According to r2SCAN+rVV10, TiCo4Pt in F-43m (remark: doubtful; without LO-TO splitting) has a highest optical phonon frequency at Γ of 355 cm^-1.